Simulation summary

VN (space group P-6m2), Be on N's site; RPBE on r²SCAN geometries (remark: not checked against measurements; a structure wasn't relaxed in its final electronic state); Be impurity formation energy, referenced to bulk Be and N<sub>2</sub>: 5.69 eV
TaN (space group P-6m2), dissolved Na, rich limits set by the pure elements or spontaneous vacancies, ignoring other compounds; DFT-r2SCAN (remark: not checked against measurements; a structure wasn't relaxed in its final electronic state); activation energy for interstitial diffusion at equilibrium under Ta-rich conditions, referenced to the most stable site: 10.28 eV; activation energy for interstitial diffusion at equilibrium under N-rich conditions, referenced to the most stable site: 12.93 eV